Computed values

Crystal & Symmetry & Case & Functional & Remark & Energy of substitution [eV] \\
\hline
GaIn5PAs5 & P3m1 & Ge on the As site (Ge_As) (site 2 of 5), 1 in 15 & AM05 & doubtful: it includes the strain energy of another functional's geometry & 1.20 \\
ZnCdMg2O4 & P4/mmm & N on the O site (N_O) (next to 2 Cd and 4 Mg), 1 in 16 & r2SCAN & - & 4.80 \\